DFT results

Formula; System; Functional; Remark; Activation free energy at 25 °C (largest rise from the reactants or any earlier minimum) [kJ mol⁻¹]; log10 k (Eyring, per bond, k in s⁻¹, 25 °C, 1 M preassociated etchant)
the aqueous cleavage of the Si-Si bond of Si(OH)-Si at a corner of a ten-atom cage cut from silicon and capped with H, as on a (111) face (a cluster model of silicon) by OH⁻ with N(CH3)4⁺; 3 further explicit waters, etchant at 1 mol/L, its parts already together, direct path with no adduct; r2SCAN-D4/SMD//B3LYP-D4; "this method missed its lab check; a lower path may exist"; 67.9; 0.9
aqueous cleavage of the Si-Si bond of SiH(OSiH3)2-SiH3 (a cluster model of silicon's native oxide) by HF2⁻ with NH4⁺; explicit solvation by 3 extra waters, 1 molar etchant in preassociated form, associative channel; r2SCAN-D4/SMD//B3LYP-D4; "this method missed its lab check; B3LYP-D4 and ωB97M-V disagree, so the saddle may be misplaced"; 71.6; 0.3